Within PBEsol, the (010) surface of Ba₂GeO₂Te₂ [P2₁/m] (12.8-Å-thick slab) is found to have an electron affinity of 3.7 eV.
Within PBEsol+DMFT, CdAl₈Mn₃Si [Cm] (middle one of the dopant pairs) is found to have a largest lasting moment of a d shell in the paramagnet of 1.163 μB and a largest instantaneous moment of a d shell of 2.216 μB.
Within optB86b-vdW, the neutral Va_Yb defect in Ru₂YbSi₂ [I4/mmm] (periodic cell with 25 atoms) is found to have a density of states within about 0.4 eV of the Fermi level of 0.471 states/eV per atom.
Within r2SCAN, Cs₂AsP₂ [C2/m] is found to have an energy of formation of -0.6 eV/atom.
MnCaCsCl₆ [C2] was studied in r2SCAN+rVV10, where its net moment equals 0.4 μB/atom.
Within PBEsol, the neutral Va_Si defect in Ti₄SiC₂S [P6̄m2] (32-site supercell, all Δμ = 0 relative to the elemental phases) is found to have a defect formation energy of 2.3 eV.
Within LDA, the (110) surface of Co2ZnSi [P4/mmm] (7.6 Å film) is found to have a density of states within about 0.2 eV of the Fermi level of 0.831 states/eV per atom.
A neutral Ga vacancy (site 1 of 2) in CaGa4 [P-1] (25-atom cell, Ga-rich) was studied in HSE06 (remark: doubtful: it includes the strain energy of another functional's geometry), where its defect formation energy equals 0.7 eV.
Sc substituting for V in Ta2VO6 [P42/mnm] (1 in 4) was studied in r2SCAN (remark: not the ground state), where its substitution energy equals -2.4 eV.
Within HSE06, MgHgI2 [P63/mmc] is found to have a lattice constant a of 4.162 Å and a lattice constant c of 24.70 Å.
Within Stillinger-Weber (force field), Hg₅Se₂Te₃ [I4̄m2] is found to have a volume of 31 Å³/atom.
Within rev-vdW-DF2, Rh₈Cr [I4/mmm] is found to have a density of states within about 0.2 eV of the Fermi level of 1.032 states/eV per atom.